SCAN gives YNbCoAu (space group Amm2, no. 38) (6 GPa) a density of states within about 0.2 eV of the Fermi level of 0.432 states/eV per atom and a mean Fermi velocity of 3.954 10⁵ m/s.
DFT-LDA predicts that TiSSe (space group P3m1, no. 156) has a formation energy of -1.29 eV/atom.
DFT (PBE) gives Ti2Si3C5 (space group P3m1, no. 156) (remark: doubtful) an electron effective mass of 0.93 m_e.
DFT (PBE) predicts that CuAuO2 (space group R-3m) (at 6 GPa) has a volume of 11.7 Å³/atom.
DFT (PBE) predicts that CaMn4Al8 (space group I4/mmm, no. 139) has a lattice constant a of 8.872 Å and a lattice constant c of 5.052 Å.
DFT (PBE) predicts that InBSBr4 (space group F-43m, no. 216) has a density of states within about 0.2 eV of the Fermi level of 2.022 states/eV per atom.
r2SCAN meta-GGA predicts that Rb2CoSe2O6 (space group C2/m, no. 12) has a magnetic moment of 0.00 μB/atom.
r2SCAN meta-GGA predicts that rock-salt BaSe (space group Fm-3m) has a bulk modulus of 39 GPa. In the lab, BaSe (Fm-3m) shows a bulk modulus of 39.6 GPa (298 K, isothermal).
revPBE predicts that a sheet of Ge4NH4Br (remark: doubtful: it includes the strain energy of another functional's geometry) has a formation energy of 0.27 eV/atom.
r2SCAN meta-GGA gives Pb2SnSe3 (space group P-3m1, no. 164) (3 GPa) a volume of 27.3 Å³/atom.
PET-OMat-S (machine-learned potential) predicts that Hf2ZrVO8 (space group Pmm2) (remark: without LO-TO splitting) has a highest zone-center phonon of 676 cm-1.
vdW-DF2 predicts that AuIn4 (space group Ccce) (+2% biaxial strain in the (010) plane, other dimensions held) has a density of states within about 0.2 eV of the Fermi level of 0.517 states/eV per atom and a mean in-plane stress, positive in tension of 0.894 GPa.